Simulation summary

We ran rev-vdW-DF2 on CH adsorbed on the Ir(111) surface precovered with 5.8 × 10^14 CH3C/cm² (slab area 1.03 × 10⁻¹⁴ cm² per cell) (remark: this method missed its lab check on clean surfaces) and found that its formation energy with CH4(g) and H2(g) as reference states is 0.80 eV and its change in E_ads with respect to the pristine surface (positive = less strongly bound) is 0.39 eV.